DFT results

| compound | symmetry | theory | remark | ΔE$_{mix}$ vs. Fmmm TlGaSeTe and Fmmm RbGaSeTe [meV per atom] |
|---|---|---|---|---|
| RbTlGa$_{2}$Se$_{2}$Te$_{2}$ | F222, No. 22 | LDA | doubtful: it includes the strain energy of another functional's geometry | 0.702 |